Calculated properties

clean rutile GeO2(110) slab, ordered monolayer of the sulfonic acid C10H5F17O3S (R-SO3H → RSO3* + H*, R = 1H,1H,2H,2H-perfluorodecyl, H* on a surface anion)
functional: r2SCAN+rVV10 on rev-vdW-DF2 geometries
remark: not checked against measurements; sensitive to the slab's thickness; a small difference, which magnifies errors
incremental reaction energy per added molecule (2.24 → 2.80 nm⁻², negative if exothermic): -3.5 eV
incremental reaction energy per added molecule (2.80 → 3.74 nm⁻², negative if exothermic): -1.7 eV

bare wurtzite ZnO(10-10), ordered monolayer of the thiol C11H25NS (R-SH → RS* + H*, R = 11-aminoundecyl, H* on a surface anion)
functional: r2SCAN+rVV10 on rev-vdW-DF2 geometries
remark: not checked against measurements; a small difference, which magnifies errors
incremental reaction energy per added molecule (2.98 → 3.98 nm⁻², negative if exothermic): -2.5 eV
incremental reaction energy per added molecule (3.98 → 4.47 nm⁻², negative if exothermic): -2.7 eV